First-principles data

orthorhombic As2 Co1 Fe1 (Pmn2_1, no. 31), (001)-plane biaxial strain: -2.4% by PET-OMAD-S (machine-learned potential) => energy relative to the unstrained cell 14.81 meV/atom, mean in-plane stress, positive in tension -7.850 GPa
hexagonal Ge2Sb2Te5 (P-3m1, no. 164), +1.8% shear deformation between [11-20] and [0001] by rev-vdW-DF2 (remark: doubtful: the k-points may have missed a band edge, or a crossing of bands) => calculated band gap 0.2 eV; vs lab value: unstrained Ge2Sb2Te5 (hexagonal, P-3m1): optical gap 0.5 eV
HfZrAs4 (Pmn21), +3% biaxial strain in the (100) plane by MACE-MPA-0 (machine-learned potential) => energy relative to the unstrained cell 20.35 meV/atom, mean in-plane stress, positive in tension 5.464 GPa
trigonal C3 Ge3 Hf1 Si5 (P3m1, no. 156) by DFT (PBEsol) => volume 15 Å³ per atom
marcasite-type FeSe2 (Pnnm, no. 58), (010)-plane biaxial strain: -1% by GW (G0W0 from PBE) => calculated smallest direct gap 0.864 eV
Hf1 S2 Se2 Ti1, two-dimensional crystal, uniaxial strain of +1.5% parallel to the shortest primitive vector by DFT (PBE) (remark: doubtful) => electron affinity 5.5 eV
hexagonal N1 W1 (P-6m2, no. 187), same cell size and shape as TaN by CHGNet 0.3.0 (machine-learned potential) => elastic constant C44 45.42 GPa, Poisson's ratio (Hill average) 0.391, longitudinal speed of sound in a polycrystal 4.271 km/s, transverse speed of sound in a polycrystal 1.807 km/s, elastic Debye temperature 274.2 K
BiFe2SbO6 (Cm) by SCAN => magnetic moment 1.0 μB per atom
orthorhombic Fe2 Mn2 Ni3 Pt1 (Amm2, no. 38), +0.5% [100] uniaxial strain by WC => magnetic moment 1.8 μB per atom
orthorhombic O12 Te1 W3 (Pmmm, no. 47) by r2SCAN meta-GGA (remark: doubtful: it includes the strain energy of another functional's geometry) => formation energy -1.9 eV per atom
Fe6CoNi (P4/mmm) by DFT (PBEsol) => volume 11 Å³ per atom
In2GaAlS6 (P-6m2), at 1 GPa by DFT (PBEsol) => calculated band gap 0.4 eV
MnCoNi2 (Pmmm), -2.4% biaxial strain in the (001) plane by PW91 (remark: not the ground state) => magnetic moment 1.3 μB per atom
hexagonal Ge1 Pt6 Si1 Sn1 (P-6, no. 174) by MACE-MPA-0 (machine-learned potential) => volume 16 Å³ per atom
orthorhombic O4 Sc1 Ta1 (Cmmm, no. 65) by SevenNet-l3i5 (machine-learned potential) => bulk modulus 194 GPa
t-ZrO2, (110)-plane biaxial strain: +1.5% by GW (G0W0 from PBE) => calculated band gap 5.5 eV; vs lab value: unstrained ZrO2 (tetragonal, P42/nmc): band gap 5.8 eV
Cd2MgS3 (P3m1), +1.2% biaxial strain in the (0001) plane by WC => electron effective mass 0.15 electron masses
rhombohedral Al1 Se3 Y1 (R-3c, no. 167) by DFT (PBEsol) => formation energy -1.2 eV per atom
orthorhombic C3 Hf2 Zr1 (Cmcm, no. 63), (001)-plane biaxial strain: -0.8% by PET-OMat-S (machine-learned potential) => volume 13 Å³ per atom
trigonal ordered Ga0.5Al0.5N (P3m1, no. 156) by r2SCAN meta-GGA (remark: without LO-TO splitting) => highest zone-center phonon 791 cm⁻¹
hexagonal ordered In0.5Ga0.5Te (P-6m2, no. 187) by PBE+D3(BJ) => elastic constant C33 32.94 GPa, elastic constant C44 10.89 GPa, Poisson's ratio (Hill average) 0.248
Ca2SnPI3 (P4/mmm) by rev-vdW-DF2 (remark: doubtful: the k-mesh, or the interpolation on it, may be too coarse) => density of states within about 0.2 eV of the Fermi level 0.069 states/eV per atom
trigonal Al3 In3 N5 P1 (P3m1, no. 156) by PET-OMAD-S (machine-learned potential) => elastic constant C44 17.84 GPa, Poisson's ratio (Hill average) 0.412, Vickers hardness (empirical estimate) 3.760 GPa, longitudinal speed of sound in a polycrystal 5.663 km/s, transverse speed of sound in a polycrystal 2.190 km/s, elastic Debye temperature 306.5 K
orthorhombic NaTaO3 (Pnma), at 4 GPa by DFT (PBEsol) (remark: without LO-TO splitting) => highest zone-center phonon 952 cm⁻¹